1T-TaS2 [P-3m1] (+3.6% uniaxial strain along [11-20]) was studied in optB88-vdW, where its lowest optical phonon at the zone centre (negative if imaginary) equals 194.2 cm⁻¹.

Within MACE-MPA-0 (machine-learned potential), tetragonal AgCuMgSnTe4 [I-4] (+2% uniaxial strain along [001], other dimensions held) is found to have a lowest optical phonon at the zone centre (negative if imaginary) of 40.89 cm⁻¹.

Within r2SCAN+D3(BJ), orthorhombic Au2SiTe3 [Cmc2_1] is found to have a lowest optical phonon at the zone centre (negative if imaginary) of 17.01 cm⁻¹.

rhombohedral NiRhAl2 [R3m] was studied in r²SCAN, where its lowest optical phonon at the zone centre (negative if imaginary) equals 88.22 cm⁻¹.

rhombohedral Zn2Ga3ScO8 [R-3m] was studied in GGA-PBEsol, where its lowest optical phonon at the zone centre (negative if imaginary) equals 115.0 cm⁻¹, its mean electronic relative permittivity equals 4.370, its long-wavelength refractive index (mean over directions) equals 2.090 and its birefringence (extraordinary less ordinary index) equals 0.039.

KRbTe [F-43m] was studied in WC, where its lowest optical phonon at the zone centre (negative if imaginary) equals 87.18 cm⁻¹.

Within MACE-MPA-0 (machine-learned potential), orthorhombic Y2Rh4AlGa3 [Amm2] is found to have a lowest optical phonon at the zone centre (negative if imaginary) of 62.50 cm⁻¹.

monoclinic LaLu2F3At6 [Cm] was studied in PET-MAD-S 1.6+D3(BJ) (machine-learned potential), where its lowest optical phonon at the zone centre (negative if imaginary) equals 48.50 cm⁻¹.

orthorhombic ordered Ga0.75Al0.25As [Amm2] was studied in GGA-PBEsol, where its lowest optical phonon at the zone centre (negative if imaginary) equals 57.44 cm⁻¹, its mean lattice thermal conductivity at 300 K equals 28.81 W/(m K) and its mean lattice thermal conductivity at 300 K with a single isotope of each element equals 29.23 W/(m K).

rhombohedral Sc5C [R-3m] was studied in HSE, where its lowest optical phonon at the zone centre (negative if imaginary) equals 53.35 cm⁻¹.

Within MACE-MPA-0 (machine-learned potential), tetragonal YCo2Ge2 [I4/mmm] (-3% biaxial strain in the (001) plane) is found to have a lowest optical phonon at the zone centre (negative if imaginary) of 104.7 cm⁻¹.

orthorhombic PbSnS2 [Amm2] was studied in vdW-DF-C09, where its lowest optical phonon at the zone centre (negative if imaginary) equals -38.06 cm⁻¹.

monoclinic PS2 [C2/m] was studied in MACE-MPA-0+D3(BJ) (machine-learned potential), where its lowest optical phonon at the zone centre (negative if imaginary) equals -168.3 cm⁻¹.

beta-PbO2 [P42/mnm] (-1.5% uniaxial strain along [100]) was studied in r²SCAN, where its lowest optical phonon at the zone centre (negative if imaginary) equals 47.13 cm⁻¹.

Within PET-MAD-S 1.6 (machine-learned potential), Ba2Ag2SeTeF2 [P4mm] (+3% biaxial strain in the (100) plane, other dimensions held) is found to have a lowest optical phonon at the zone centre (negative if imaginary) of 41.93 cm⁻¹.

Within GGA-PBEsol, orthorhombic Cd3Zn2Se2Te3 [Imm2] (-2% biaxial strain in the (010) plane) is found to have a lowest optical phonon at the zone centre (negative if imaginary) of 24.02 cm⁻¹.